Calculated properties

Within LAK on r2SCAN geometries, an In atom (bonded to 5 O at 2.06 to 2.34 Å) in amorphous In-Zn-O with In:Zn = 2:1 (defect-free, quenched sample 3) (remark: such values missed their lab check, which had only other elements; a learned potential made the glass) is found to have a ¹¹⁵In quadrupolar coupling constant C_Q of -239 MHz.

An In atom (bonded to 6 O at 2.10 to 2.29 Å) (the lower in coupling of 2 such) in amorphous In-Zn-O with In:Zn = 5:1 (defect-free, quenched sample 6) was studied in r2SCAN with semicore states (remark: such values missed their lab check, which had only other elements; a learned potential made the glass), where its ¹¹⁵In quadrupolar coupling constant C_Q equals -156 MHz.

Within r²SCAN, an In atom (bonded to 5 O; to 6 O without the defect; 2.66 Å from the defect) at an O vacancy (charge 0; the missing O was bonded to 4 In; nearest metals In at 1.7 Å, In at 2.0 Å, In at 2.3 Å, In at 2.7 Å and In at 3.4 Å) in amorphous In2O3 (remark: such values missed their lab check, which had only other elements; a learned potential made the glass) is found to have a ¹¹⁵In quadrupolar coupling constant C_Q of 146 MHz and a quadrupole asymmetry parameter η of 0.35.

Within LAK on r2SCAN geometries, an In atom (bonded to 5 O; 2.63 Å from the defect) at an O vacancy with one H 3.6 Å away (charge -1; as H on metal; the missing O was bonded to 3 In and 1 Ga; the metals nearest to the vacant site are Ga at 1.3 Å, In at 1.7 Å, In at 2.6 Å, In at 2.6 Å and In at 3.7 Å) in amorphous In-Ga-O with In:Ga = 3:1 (remark: such values missed their lab check, which had only other elements; a learned potential made the glass; metals trap two of the electrons, and in HSE06 such forms are almost never as stable as charge +1) is found to have a ¹¹⁵In quadrupolar coupling constant C_Q of -191 MHz.

Within r²SCAN, an In atom (bonded to 6 O; 3.40 Å from the defect) at an O vacancy holding two H (charge +2; as one H on metal and a hydroxyl; the missing O was bonded to 3 Ga; nearest metals Ga at 1.9 Å, Ga at 2.0 Å, Ga at 2.4 Å, In at 3.3 Å and Ga at 3.3 Å) in amorphous In-Ga oxide (In:Ga = 1:1) (remark: such values missed their lab check, which had only other elements; a learned potential made the glass) is found to have a ¹¹⁵In quadrupolar coupling constant C_Q of 193 MHz and a quadrupole asymmetry parameter η of 0.42.

Within HSE06 on r2SCAN geometries, an In atom (bonded to 5 O; 3.21 Å from the defect) at an O vacancy holding two H (charge +2; as one H on metal and a hydroxyl; the missing O was bonded to 1 In and 2 Ga; nearest metals Ga at 1.8 Å, Ga at 2.0 Å, In at 2.6 Å, In at 3.3 Å and In at 3.3 Å) in amorphous In-Ga-O with In:Ga = 2:1 (remark: such values missed their lab check, which had only other elements; a learned potential made the glass; includes a lasting rearrangement of the glass) is found to have a ¹¹⁵In quadrupolar coupling constant C_Q of 158 MHz.

An In atom (bonded to 5 O and 1 H; to 6 O without the defect; 2.28 Å from the defect) at interstitial H (charge -1; as H on metal; nearest metals Zn at 1.8 Å, In at 1.9 Å, In at 2.3 Å, Zn at 2.8 Å and Zn at 3.2 Å) in amorphous In-Zn-O with In:Zn = 1:2 was studied in HSE06 on r2SCAN geometries (remark: such values missed their lab check, which had only other elements; a learned potential made the glass; usually not the lowest form at this charge; includes a lasting rearrangement of the glass), where its ¹¹⁵In quadrupolar coupling constant C_Q equals 329 MHz.